Calculations on Cs$_{2}$SrV$_{3}$F$_{12}$ (C2/m) with r²SCAN+U shifted to the HSE06 gap yield a n at 589 nm along the indicatrix axis 52° from the crystallographic c axis of 1.03, a b-axis refractive index at 589 nm of 1.37 and a n(589 nm) at 16° from the a axis of 1.55.
Calculations on K$_{6}$OTe$_{2}$ (P$\bar{3}$m1) with r²SCAN+rVV10 shifted to the HSE06 gap yield an ordinary refractive index at 589 nm of 2.03 and a refractive index along the c axis at 589 nm of 2.06.